Simulation summary

Task: estimate the r²SCAN+rVV10 result for O₈Rb₈Rh₃ (space group C2/m).
Answer: Fermi-level DOS projected onto Rh 4d orbitals (per eV per Rh atom) 1.94 and Fermi-level DOS projected onto O 2p orbitals (per eV per O atom) 0.65

Task: estimate the r2SCAN meta-GGA result for CuGe₂P₃ (space group Imm2).
Answer: Fermi-level DOS projected onto Cu 3d orbitals (per eV per Cu atom) 0.031, Fermi-level DOS projected onto Ge 4s orbitals (per eV per Ge atom) 0.008, Fermi-level DOS projected onto Ge 4p orbitals (per eV per Ge atom) 0.006 and Fermi-level DOS projected onto P 3p orbitals (per eV per P atom) 0.039

Q: What does r2SCAN meta-GGA give for As₃CSc₈Se₃ (space group R3̄m)?
A: The Fermi-level DOS projected onto Sc 3d orbitals (per eV per Sc atom) is 1.07, the Fermi-level DOS projected onto C 2p orbitals (per eV per C atom) is 0.025, the Fermi-level DOS projected onto As 4s orbitals (per eV per As atom) is 0.003, the Fermi-level DOS projected onto As 4p orbitals (per eV per As atom) is 0.076 and the Fermi-level DOS projected onto Se 4p orbitals (per eV per Se atom) is 0.069.

Q: What does r2SCAN meta-GGA give for Fe₄Ir₃Ru (space group I4/mmm)?
A: The Fermi-level DOS projected onto Fe 3d orbitals (per eV per Fe atom) is 0.19, the Fermi-level DOS projected onto Ru 4d orbitals (per eV per Ru atom) is 0.51 and the Fermi-level DOS projected onto Ir 5d orbitals (per eV per Ir atom) is 0.31.

Task: estimate the r2SCAN meta-GGA result for TaNb3Ir4 (space group Pmma).
Answer: Fermi-level DOS projected onto Ta 5d orbitals (per eV per Ta atom) 0.99, Fermi-level DOS projected onto Nb 4d orbitals (per eV per Nb atom) 1.06 and Fermi-level DOS projected onto Ir 5d orbitals (per eV per Ir atom) 0.47

Task: estimate the r2SCAN meta-GGA result for C₂Hf₄InS (space group P6̄m2).
Answer: Fermi-level DOS projected onto Hf 5d orbitals (per eV per Hf atom) 0.29, Fermi-level DOS projected onto In 5s orbitals (per eV per In atom) 0.025, Fermi-level DOS projected onto In 5p orbitals (per eV per In atom) 0.096, Fermi-level DOS projected onto C 2p orbitals (per eV per C atom) 0.021 and Fermi-level DOS projected onto S 3p orbitals (per eV per S atom) 0.018

Task: estimate the r²SCAN+rVV10 result for MnAsTe4 (space group P2/m).
Answer: Fermi-level DOS projected onto Mn 3d orbitals (per eV per Mn atom) 0.26, Fermi-level DOS projected onto As 4s orbitals (per eV per As atom) 0.14, Fermi-level DOS projected onto As 4p orbitals (per eV per As atom) 0.10, Fermi-level DOS projected onto Te 5s orbitals (per eV per Te atom) 0.010 and Fermi-level DOS projected onto Te 5p orbitals (per eV per Te atom) 0.64

Q: What does r2SCAN meta-GGA give for IrNiZr₂ (space group Amm2)?
A: The Fermi-level DOS projected onto Zr 4d orbitals (per eV per Zr atom) is 0.92, the Fermi-level DOS projected onto Ni 3d orbitals (per eV per Ni atom) is 0.33 and the Fermi-level DOS projected onto Ir 5d orbitals (per eV per Ir atom) is 0.28.

Q: What does r2SCAN meta-GGA give for Pd₁₅SbZn₄ (space group P4/mmm)?
A: The Fermi-level DOS projected onto Pd 4d orbitals (per eV per Pd atom) is 0.94, the Fermi-level DOS projected onto Zn 3d orbitals (per eV per Zn atom) is 0.016, the Fermi-level DOS projected onto Sb 5s orbitals (per eV per Sb atom) is 0.049 and the Fermi-level DOS projected onto Sb 5p orbitals (per eV per Sb atom) is 0.30.

Task: estimate the r2SCAN meta-GGA result for Au₆Zn (space group P4/mmm).
Answer: Fermi-level DOS projected onto Au 5d orbitals (per eV per Au atom) 0.070 and Fermi-level DOS projected onto Zn 3d orbitals (per eV per Zn atom) 0.005

Task: estimate the r²SCAN+rVV10 result for IrTe₂Y₆ (space group P6̄2m).
Answer: Fermi-level DOS projected onto Y 4d orbitals (per eV per Y atom) 0.97, Fermi-level DOS projected onto Ir 5d orbitals (per eV per Ir atom) 0.40, Fermi-level DOS projected onto Te 5s orbitals (per eV per Te atom) 0.008 and Fermi-level DOS projected onto Te 5p orbitals (per eV per Te atom) 0.060

Task: estimate the r²SCAN+rVV10 result for Sb₂SnZn₂ (space group I4cm).
Answer: Fermi-level DOS projected onto Zn 3d orbitals (per eV per Zn atom) 0.009, Fermi-level DOS projected onto Sn 5s orbitals (per eV per Sn atom) 0.061, Fermi-level DOS projected onto Sn 5p orbitals (per eV per Sn atom) 0.20, Fermi-level DOS projected onto Sb 5s orbitals (per eV per Sb atom) 0.013 and Fermi-level DOS projected onto Sb 5p orbitals (per eV per Sb atom) 0.34

Task: estimate the r2SCAN meta-GGA result for CoPd₃Y₄ (space group P4/mmm).
Answer: Fermi-level DOS projected onto Y 4d orbitals (per eV per Y atom) 0.62, Fermi-level DOS projected onto Co 3d orbitals (per eV per Co atom) 0.29 and Fermi-level DOS projected onto Pd 4d orbitals (per eV per Pd atom) 0.18

Task: estimate the r²SCAN+rVV10 result for FeNi₃Se₈ (space group C2/m).
Answer: Fermi-level DOS projected onto Ni 3d orbitals (per eV per Ni atom) 0.41, Fermi-level DOS projected onto Fe 3d orbitals (per eV per Fe atom) 1.25 and Fermi-level DOS projected onto Se 4p orbitals (per eV per Se atom) 0.30

Q: What does r2SCAN meta-GGA give for MnRu₂V (space group Fm3̄m)?
A: The Fermi-level DOS projected onto V 3d orbitals (per eV per V atom) is 0.47, the Fermi-level DOS projected onto Mn 3d orbitals (per eV per Mn atom) is 0.36 and the Fermi-level DOS projected onto Ru 4d orbitals (per eV per Ru atom) is 0.71.

Q: What does r²SCAN+U give for Mn₂O₁₂P₃ (space group R3̄)?
A: The Fermi-level DOS projected onto Mn 3d orbitals (per eV per Mn atom) is 0.10, the Fermi-level DOS projected onto P 3p orbitals (per eV per P atom) is 0.005 and the Fermi-level DOS projected onto O 2p orbitals (per eV per O atom) is 0.59.

Task: estimate the r²SCAN+rVV10 result for BiSe₃Sn (space group P2₁/m).
Answer: Fermi-level DOS projected onto Bi 6s orbitals (per eV per Bi atom) 0.029, Fermi-level DOS projected onto Bi 6p orbitals (per eV per Bi atom) 0.12, Fermi-level DOS projected onto Sn 5s orbitals (per eV per Sn atom) 0.40, Fermi-level DOS projected onto Sn 5p orbitals (per eV per Sn atom) 0.033 and Fermi-level DOS projected onto Se 4p orbitals (per eV per Se atom) 0.32

Q: What does r²SCAN+rVV10 give for Cr₂Se₆Tl₃U (space group C2/m)?
A: The Fermi-level DOS projected onto Tl 6s orbitals (per eV per Tl atom) is 0.018, the Fermi-level DOS projected onto Tl 6p orbitals (per eV per Tl atom) is 0.24, the Fermi-level DOS projected onto Cr 3d orbitals (per eV per Cr atom) is 0.47, the Fermi-level DOS projected onto U 6d orbitals (per eV per U atom) is 0.061, the Fermi-level DOS projected onto U 5f orbitals (per eV per U atom) is 1.25 and the Fermi-level DOS projected onto Se 4p orbitals (per eV per Se atom) is 0.11.

Task: estimate the r2SCAN meta-GGA result for BPdPt₄ (space group C2/c).
Answer: Fermi-level DOS projected onto Pd 4d orbitals (per eV per Pd atom) 0.79, Fermi-level DOS projected onto Pt 5d orbitals (per eV per Pt atom) 0.66 and Fermi-level DOS projected onto B 2p orbitals (per eV per B atom) 0.12

Q: What does r2SCAN meta-GGA give for Ga₃GeIr₂Sc₂ (space group Cm)?
A: The Fermi-level DOS projected onto Sc 3d orbitals (per eV per Sc atom) is 0.73, the Fermi-level DOS projected onto Ir 5d orbitals (per eV per Ir atom) is 0.42, the Fermi-level DOS projected onto Ga 4s orbitals (per eV per Ga atom) is 0.029, the Fermi-level DOS projected onto Ga 4p orbitals (per eV per Ga atom) is 0.30, the Fermi-level DOS projected onto Ge 4s orbitals (per eV per Ge atom) is 0.026 and the Fermi-level DOS projected onto Ge 4p orbitals (per eV per Ge atom) is 0.26.

Q: What does r2SCAN meta-GGA give for Al₄Ni₁₅Sc (space group P4/mmm)?
A: The Fermi-level DOS projected onto Sc 3d orbitals (per eV per Sc atom) is 0.18, the Fermi-level DOS projected onto Ni 3d orbitals (per eV per Ni atom) is 0.60 and the Fermi-level DOS projected onto Al 3p orbitals (per eV per Al atom) is 0.13.

Task: estimate the r2SCAN meta-GGA result for Ge₂S₃Sc₆Si (space group C2/m).
Answer: Fermi-level DOS projected onto Sc 3d orbitals (per eV per Sc atom) 0.28, Fermi-level DOS projected onto Ge 4s orbitals (per eV per Ge atom) 0.001, Fermi-level DOS projected onto Ge 4p orbitals (per eV per Ge atom) 0.26, Fermi-level DOS projected onto Si 3p orbitals (per eV per Si atom) 0.25 and Fermi-level DOS projected onto S 3p orbitals (per eV per S atom) 0.044

Q: What does r2SCAN meta-GGA give for AsC₂Nb₃ (space group P6₃/mmc)?
A: The Fermi-level DOS projected onto Nb 4d orbitals (per eV per Nb atom) is 0.94, the Fermi-level DOS projected onto C 2p orbitals (per eV per C atom) is 0.28, the Fermi-level DOS projected onto As 4s orbitals (per eV per As atom) is 0.030 and the Fermi-level DOS projected onto As 4p orbitals (per eV per As atom) is 0.21.

Q: What does r2SCAN meta-GGA give for CuAu5 (space group C2/m)?
A: The Fermi-level DOS projected onto Cu 3d orbitals (per eV per Cu atom) is 0.091 and the Fermi-level DOS projected onto Au 5d orbitals (per eV per Au atom) is 0.085.